DFT results

MnFe₂ZnN (space group P4/mmm, tetragonal), +2% biaxial strain in the (110) plane by PET-OMat-S (machine-learned potential) -> lowest optical phonon at the zone centre (negative if imaginary) 161.1 cm⁻¹
Co2FePb (space group Fm-3m) by SevenNet-0 (machine-learned potential) -> lowest optical phonon at the zone centre (negative if imaginary) 138.8 cm⁻¹
InGa2AlSb4 (space group Cm) by r²SCAN -> lowest optical phonon at the zone centre (negative if imaginary) 40.45 cm⁻¹
Zn₂OSe (space group P3m1, trigonal), at 1 GPa by GGA-PBEsol -> lowest optical phonon at the zone centre (negative if imaginary) 52.26 cm⁻¹
K₂SeS (space group P6₃mc, hexagonal), +4.5% biaxial strain in the (0001) plane, other dimensions held by GGA-PBEsol -> lowest optical phonon at the zone centre (negative if imaginary) 34.79 cm⁻¹
SrAu4In (space group F-43m) by PET-OMat-S (machine-learned potential) -> lowest optical phonon at the zone centre (negative if imaginary) 26.18 cm⁻¹
cobalt sulfarsenide (space group Pmn2₁, orthorhombic) by DFT-LDA -> lowest optical phonon at the zone centre (negative if imaginary) 162.0 cm⁻¹
In3AlAs3P (space group R3m) by GGA-PBEsol -> lowest optical phonon at the zone centre (negative if imaginary) 36.57 cm⁻¹, mean lattice thermal conductivity at 300 K 15.31 W/(m K), lattice thermal conductivity across the c axis at 300 K 17.75 W/(m K), mean lattice thermal conductivity at 300 K with a single isotope of each element 15.34 W/(m K)
La3FeSb (space group P4mm) by r²SCAN -> lowest optical phonon at the zone centre (negative if imaginary) 51.79 cm⁻¹
Ta₂GaC MAX phase (space group P6₃/mmc, hexagonal), -1.2% uniaxial strain along [1-100] by r²SCAN -> lowest optical phonon at the zone centre (negative if imaginary) 63.44 cm⁻¹
ScSbS (space group P4/nmm, tetragonal) by SOGGA -> lowest optical phonon at the zone centre (negative if imaginary) 48.76 cm⁻¹
Cr₄Ru (space group I4/m, tetragonal), +2% biaxial strain in the (001) plane by PET-OMAD-S (machine-learned potential) -> lowest optical phonon at the zone centre (negative if imaginary) 145.2 cm⁻¹
InAl₃N₄ (space group Amm2, orthorhombic), -1.5% biaxial strain in the (001) plane by GGA-PBEsol -> lowest optical phonon at the zone centre (negative if imaginary) 123.1 cm⁻¹, mean lattice thermal conductivity at 300 K 86.34 W/(m K), mean lattice thermal conductivity at 300 K with a single isotope of each element 86.86 W/(m K)
AlSCl (space group P3m1) by r²SCAN+D3(BJ) -> lowest optical phonon at the zone centre (negative if imaginary) 79.93 cm⁻¹
CuNiGe₃O₈ (space group Cm, monoclinic), -1.5% biaxial strain in the (100) plane by HSE -> lowest optical phonon at the zone centre (negative if imaginary) 159.2 cm⁻¹
Hf3NbN3 (space group R3m) by r²SCAN -> lowest optical phonon at the zone centre (negative if imaginary) 65.79 cm⁻¹
Sn₂Se₃S (space group Fmm2, orthorhombic) by GGA-PBEsol -> lowest optical phonon at the zone centre (negative if imaginary) -69.67 cm⁻¹
NOIF₄ (space group I4cm, tetragonal), at 3 GPa by r²SCAN+D3(BJ) -> lowest optical phonon at the zone centre (negative if imaginary) 63.24 cm⁻¹
AlB₂P₂As (space group Imm2, orthorhombic), +1% biaxial strain in the (100) plane by r²SCAN -> lowest optical phonon at the zone centre (negative if imaginary) 129.5 cm⁻¹
LaAuZnSb2 (space group P3m1) by HSE -> lowest optical phonon at the zone centre (negative if imaginary) 55.91 cm⁻¹
SrGaP (space group P4/nmm, tetragonal) by GGA-PBEsol -> lowest optical phonon at the zone centre (negative if imaginary) -51.88 cm⁻¹
ZrOHI (space group R-3m, rhombohedral) by DFT-LDA -> lowest optical phonon at the zone centre (negative if imaginary) 58.74 cm⁻¹
Hf₂Nb₂CN₃ (space group Pmm2, orthorhombic) by GGA-PBEsol -> lowest optical phonon at the zone centre (negative if imaginary) 105.0 cm⁻¹
CsCl-type RuSi (space group Pm-3m), -2.4% uniaxial strain along [111] by PET-OMAD-S (machine-learned potential) -> lowest optical phonon at the zone centre (negative if imaginary) 220.4 cm⁻¹